DFT results

[HSE06 ΔSCF on r2SCAN+rVV10 geometries] bare Si(100), with buckled dimers (p(2×2)), C atom (bonded to 3 H and C) of intact adsorbed EtSH, coverage 0.85 per nm² (remark: its lab check passed, but had no case like this; at best metastable, as a reacted form is lower): binding energy Eb of the carbon 1s level with respect to the vacuum level of the surface without adsorbates (calibrated to one measured line) = 290.51 eV
[r2SCAN on HSE06 geometries] beta-Si3N4, carbon on the silicon site complexed with a vacancy on the silicon sublattice, charge 0, spin 1, about C1 symmetry, nucleus: Si with 4 N at 1.70 to 1.84 Å, 3.02 Å from the atom with the most spin (remark: the ground state is unsure; the isotropic part lacks core polarization): ²⁹Si isotropic hf coupling (Axx + Ayy + Azz)/3 = 6.82 MHz, anisotropic ²⁹Si hyperfine constant b (A∥ = a + 2b) = -0.63 MHz
[DFT-PBEsol] α-cristobalite SiO2(101) with 4.9 single silanols per nm², band of the bend of OH bonded to Si (mixed with the Si-O stretch of OH bonded to Si; 3 modes per cell) at the reacting site after the step O-H* + HfCl4 → O-HfCl3* + HCl, 1.6 nm² cell (remark: such values missed their lab check in r2SCAN+rVV10; the product may have lower forms; less sure, as it couples to atoms that were held): ω_harm (intensity-weighted mean) = 857 cm-1
[rev-vdW-DF2] the reaction CH3OH* → CH2OH* + H* on Si-terminated tetragonal WSi2(112): TS C···H distance (bond cleavage) = 2.26 Å, absolute value of the transition-state imaginary frequency, frozen slab = 230 cm-1, Q_ads^TS (Bader, net) = -0.35 e, zero-point vibrational energy correction to the forward reaction barrier = -0.20 eV